Computed values

1. Pd2Pt3B2 [C2/m]: r²SCAN η_Q(B) 0.25
2. monazite-type lanthanum vanadate, r2SCAN-optimized structure: G₀W₀@r2SCAN calculated smallest direct gap 5.59 eV
3. InP–AlAs0.25P0.3125Sb0.4375 heterointerface, (001) orientation, at the in-plane lattice constant of InP: HSE06 + SOC (remark: the electron barrier from the first layer into the second and hole barrier from the first layer into the second missed their lab checks) conduction band step from InP to AlAs0.25P0.3125Sb0.4375 0.449 eV
4. quartz-type boron arsenate [P3_121], C_O center, 6c position, (x, y, z) = (0.13, 0.72, 0.29): r2SCAN with HSE06 band edges number of unpaired electrons in the +3 charge state 1
5. VNiPt2 [I4/mmm]: r²SCAN principal EFG component V_zz at the Pt site 5.48 ×10²¹ V/m², η_Q(Pt) 0.03
6. HgGaPaO5 [C2/c]: r²SCAN principal EFG component V_zz at the Hg site -42.9 ×10²¹ V/m², η_Q(Hg) 0.86, absolute value of the nuclear quadrupole coupling constant of mercury 401 MHz, highest NQR transition frequency for Hg 224 MHz
7. LaCrAsO [P4/nmm]: r2SCAN + SOC magnetic anisotropy energy density 0.30 MJ/m³, magneto-crystalline anisotropy energy E_MCA 0.14 meV per magnetic atom
8. tetragonal LiOH (001) covered by orthorhombic perovskite BaTiO3 (100): r2SCAN+rVV10 with HSE06 band edges valence band step from LiOH to BaTiO3 0.77 eV, conduction band step from LiOH to BaTiO3 -1.90 eV
9. Fe6GaB2 [Immm]: r²SCAN modulus of elasticity 215 GPa, universal elastic anisotropy (A_U) 1.1
10. K3Ac2CdO6 [C2/m]: HSE06 size of the largest magnetic moment inside any oxygen atomic sphere 0.36 Bohr magnetons
11. Ca2IrAgC [P4/mmm]: r²SCAN principal EFG component V_zz at the Ir site -89.4 ×10²¹ V/m², η_Q(Ir) 0.00
12. KIrCl2F4 [P42/mcm]: r²SCAN absolute value of the nuclear quadrupole coupling constant of iridium 785 MHz, highest NQR transition frequency for Ir 393 MHz
13. LaNiPtSb2 [P4/nmm]: r²SCAN principal EFG component V_zz at the Pt site -7.27 ×10²¹ V/m², η_Q(Pt) 0.00
14. kesterite Ag2ZnSiSe4, Mn_Zn center, defect formation energy minimized over growth conditions: r2SCAN with HSE06 band edges formation energy at the VBM for charge state +2 0.47 eV, formation energy at the VBM for charge state +1 0.09 eV, formation energy at the VBM for charge state 0 0.01 eV
15. Cu2Al2TeS3 [C2]: r²SCAN (remark: signs depend on the cell's orientation) r22^el 0.83 pm/V, r63^el 0.25 pm/V, r52^el 0.24 pm/V, r43^el -0.09 pm/V, r61^el 0.70 pm/V, r41^el 0.24 pm/V
16. Ca6HfO8 [Fm-3m], Nb_Hf center, defect formation energy minimized over growth conditions: r2SCAN with HSE06 band edges defect formation energy with E_F halfway between the VBM and CBM -1.04 eV